r2SCAN gives Mo5Si2 (C2/c) a net magnetic moment of 0.00 μB per atom.
r2SCAN predicts that Fe<sub>2</sub>Ge(001) (Pbcm, No. 57) (remark: perhaps lowered by a distortion) has a surface energy of 1.21 J/m².
r2SCAN gives MoSi<sub>3</sub> (I4/mmm, No. 139) a density of 5.19 g/cm³, an energy above competing phases of 298 meV/atom, a cohesive energy of 4.96 eV/atom and a states at Fermi level of 0.32 per eV per atom.
r2SCAN predicts that alpha-manganese(II) molybdate has a net magnetic moment of 0.00 μB per atom.
r2SCAN predicts that CoGeMn<sub>2</sub>N (P4/mmm, No. 123) (remark: the magnetic order is undecided) has a largest atomic moment of 3.11 μB, a magnetisation of 0.29 T, a size of the spin polarisation at Fermi level of 34 % and a lead of parallel spins over the best other order of -62 meV per magnetic atom.
r2SCAN+U gives NiO<sub>3</sub>SrZn (Pmmm, No. 47) a volume of 12.1 Å³ per atom.
r2SCAN predicts that Zr2AuIn2 (I41/amd) has a volume of 22.7 Å³ per atom.
r2SCAN predicts that NiSi<sub>9</sub> (P-3m1, No. 164) has a density of 2.92 g/cm³, an energy above competing phases of 80 meV/atom, a cohesive energy of 4.69 eV/atom and a states at Fermi level of 0.19 per eV per atom.
r2SCAN gives CuTi<sub>2</sub>Zn<sub>3</sub>(21-30) (P6<sub>3</sub>/mmc, No. 194) a surface energy of 1.83 J/m².
r2SCAN gives Ca2HfMnC2N2 (P63/mmc) a shear modulus of 111 GPa and a Young's modulus of 265 GPa.
r2SCAN predicts that BaSr2Tc2O7 (I4/mmm) has a largest atomic moment of 1.49 μB, a magnetisation of 0.00 T and a lead of parallel spins over the best other order of -350 meV per magnetic atom.
r2SCAN gives ThCr2Si2-type As<sub>2</sub>BaPd<sub>2</sub> a volume of 21.3 Å³ per atom.
r2SCAN+rVV10 gives OSe<sub>2</sub>Ti<sub>2</sub> (I4/mmm, No. 139) a largest atomic moment of 0.47 μB, a magnetisation of 0.00 T, a size of the spin polarisation at Fermi level of 0.00 % and a lead of parallel spins over the best other order of -17 meV per magnetic atom.
r2SCAN gives silicon monoarsenide (SiAs) (Fd-3m, No. 227) a net magnetic moment of 0.00 μB per atom.
r2SCAN predicts that Be<sub>2</sub>Mn<sub>9</sub>Nb<sub>6</sub>Zr<sub>2</sub>(10-14) (P-6m2, No. 187) has a surface energy of 2.24 J/m².
r2SCAN predicts that GaSiW (P6<sub>1</sub>22, No. 178) has a computed band gap of 0.00 eV.
r2SCAN+rVV10 predicts that tungsten(IV) oxide (WO<sub>2</sub>) (P6<sub>3</sub>/mmc, No. 194) has a shear modulus of 69 GPa and a Young's modulus of 173 GPa.
r2SCAN predicts that Co5Ni (P-3m1) has a density of 8.97 g/cm³, an energy above competing phases of 29 meV/atom, a cohesive energy of 4.70 eV/atom and a states at Fermi level of 0.73 per eV per atom.
r2SCAN gives BiO<sub>8</sub>Pt<sub>6</sub> (Pm-3, No. 200) a volume of 12.8 Å³ per atom.
r2SCAN predicts that B<sub>2</sub>In<sub>3</sub>Ti<sub>4</sub> (P-6m2, No. 187) has a largest atomic moment of 0.78 μB, a magnetisation of 0.00 T, a size of the spin polarisation at Fermi level of 0.00 % and a lead of parallel spins over the best other order of -34 meV per magnetic atom.
PET-MAD, anharmonic (SCPH), on a structure that the potential relaxed and DFT didn't gives AIS (AgInS<sub>2</sub>) (R-3m, No. 166) (temperature: 300) an anharmonicity σ, without zero-point motion, at 300 K by SCPH in a learned potential of 0.35.
r2SCAN predicts that Ga<sub>2</sub>GeO<sub>8</sub>SiSr (P2<sub>1</sub>/c, No. 14) has a density of 4.09 g/cm³, an energy above competing phases of 0 meV/atom and a cohesive energy of 5.48 eV/atom.
r2SCAN predicts that CFe<sub>6</sub>Sn<sub>2</sub> (P-3m1, No. 164) has a net magnetic moment of 0.00 μB per atom.
r2SCAN gives Rh<sub>2</sub>SnW (Pmmn, No. 59) a net magnetic moment of 0.00 μB per atom.
r2SCAN predicts that FeNb<sub>2</sub>(116) (I4/mmm, No. 139) has a work function of 3.83 eV.
r2SCAN gives N<sub>2</sub>WZr(012) (Pnma, No. 62) a work function of 3.26 eV.
HSE06 predicts that B<sub>5</sub>MoO<sub>20</sub>Ta<sub>3</sub>W (I4<sub>1</sub>md, No. 109) has a volume of 8.8 Å³ per atom.
r2SCAN gives LiMnP (P4/nmm, No. 129) a volume of 16.4 Å³ per atom.
r2SCAN+rVV10 predicts that AlAs<sub>3</sub>Zn<sub>3</sub> (P4<sub>2</sub>/nmc, No. 137) has a volume of 20.8 Å³ per atom.
r2SCAN+U gives eskolaite (chromic oxide) a net magnetic moment of 0.00 μB per atom.
r2SCAN+U gives Al<sub>2</sub>O<sub>4</sub>V (Cmcm, No. 63) a gain of a spin spiral over the lowest collinear order of 5.8 meV per magnetic atom and an angle from collinear of the spiral's nearest spins that turn of 37 °.
r2SCAN predicts that Al<sub>2</sub>Si<sub>2</sub>Sn (Pmma, No. 51) has a formation energy of 0.08 eV per atom.